Simulation summary

CaTa2O6 (Pnma), at 300 K; DFT (r2SCAN); cubic forces at classical thermal displacements percent of harmonic 14; four phonon percent of heat carrying phonons scattering 5; tunnelling percent of conductivity 9